Simulation summary

With LDA, we obtain for orthorhombic Rh3Cu5 [#65] (remark: doubtful: it includes the strain energy of another functional's geometry) a formation energy of 0.15 eV per atom.
With MS0, we obtain for monoclinic Ba2SrIrO6 [#12] (remark: doubtful: it includes the strain energy of another functional's geometry) a formation energy of -2.22 eV per atom.
With LDA, we obtain for AlSnS2 [I4/mcm] a formation energy of -0.85 eV per atom.
Calculations on tetragonal Hf3MoRu2 [#123] with MS-B86bl (remark: doubtful: it includes the strain energy of another functional's geometry) yield a formation energy of -0.56 eV per atom.
With MACE-MPA-0 (machine-learned potential), we obtain for monoclinic Sc2CrC2 [#12] a formation energy of -0.43 eV per atom.
With GGA-PBEsol, we obtain for tetragonal Ru4NiPt3Al8 [#139] a formation energy of -0.88 eV per atom.
Calculations on monoclinic MgV2O2F8 [#12] with rVV10 yield a formation energy of -3.01 eV per atom.
With HSE, we obtain for Cs3RbPt2Bi4 [Amm2] a formation energy of -0.48 eV per atom.
Calculations on tetragonal Pb6SnSe2Te5 [#107] with LDA (remark: doubtful: it includes the strain energy of another functional's geometry) yield a formation energy of -0.36 eV per atom.
With r²SCAN, we obtain for Cd2HgZn2Se5 [R3m] a formation energy of -0.67 eV per atom.
Calculations on NaLiTe [P-62m] with LDA (remark: doubtful: it includes the strain energy of another functional's geometry) yield a formation energy of -1.03 eV per atom.
Calculations on orthorhombic Ti4Pd3Pt [#42] with PET-OMAD-S (machine-learned potential) yield a formation energy of -0.68 eV per atom.